Computed values

Calculations on AuPbCl3 (Pm) with DFT (r2SCAN) yield a formation enthalpy of -0.87 eV/atom.

Calculations on K2OsO2Cl4 (I4/mmm) with MS0 yield a formation enthalpy of -1.33 eV/atom.